Computed values

With DD-PBE0 on HSE06 geometries, we obtain for the Zn vacancy in indium gallium zinc oxide (space group P2/m) (Ga and Zn ordered in rows, charge +1, spin 1/2, about C1 symmetry, nucleus: Ga with 5 O at 1.86 to 2.07 Å, 2.88 Å from the atom with the most spin) (remark: the state is in doubt) a ⁶⁹Ga nuclear quadrupole coupling eQV_zz/h of 31.1 MHz and a spin density integrated over the atom's Voronoi cell of -0.001 electrons.
With HSE06 ΔSCF on r2SCAN+rVV10 geometries, we obtain for a C atom (bonded to H, C and N; 1.0 Å above the adsorbate-free surface's top heavy atom) of intact adsorbed imidazole on amorphous Al2O3 with 7.2 OH per nm² (coverage 0.90 per nm²) (remark: one small patch, and a learned potential made the glass; the surface is metastable, as it has a lower form) a C 1s core-electron binding energy (CEBE) from the adsorbate-free substrate's vacuum level on a scale anchored to one measured line of 291.55 eV.
With DFT-PBEsol, we obtain for rutile-type TiO$_2$ with 2 substitutional Al on the Ti sublattice and 1 vacancy on the O sublattice per 16-formula-unit cell (lowest arrangement found, (110) film strained 50% of the way to the lattice of IrO2, space group Cm, the ideal rutile cell's axes a ≤ b, single domain at 0 K and fixed strain) (remark: the same calculation in r2SCAN+rVV10 missed its lab check; the rutile cell can't hold a distortion that may lower it; for one orientation of the dopants; the cell is polar, so this may be a frozen ferroelectric's response; undoped rutile TiO2 comes out much too soft) an out-of-plane differential permittivity averaged over fields from −1 to +1 MV/cm of 66.5, an out-of-plane polarization change ΔP$_⊥$ under a field of 1 MV/cm applied in the stiffer sense of 5.70 μC/cm2 and an electrostatic energy density stored at 1 MV/cm in the dielectrically stiffer direction along the film normal of 2.82 J/cm³.
With DFT (LDA), we obtain for polar o-ZrO$_2$ with 3.12% of the cations replaced by Ca and 1.56% of the O sites left vacant as compensation (+1% biaxial strain relative to the polar phase's (001) plane, lowest-energy orientation for this phase, one Zr$_{31}$CaO$_{63}$ SQS cell) (remark: not checked against measurements) a ΔE relative to the polar Pca2_1 film of -5.0 meV per formula unit.